Formula	Space group	Case	Functional	Remark	Highest-frequency Γ mode without LO–TO splitting [cm^-1]
Ga3AlN2As2	Cm, No. 8	-	r²SCAN	without LO-TO splitting	563
BeCd3Se4	I-42m, No. 121	on the lattice of BeZn3Se4	HSE	without LO-TO splitting	600
Sc2HfCu	P4/mmm, No. 123	-	r²SCAN	without LO-TO splitting	189
Ba4Zn2Bi3P	Cm, No. 8	-	GGA-PBEsol	without LO-TO splitting	244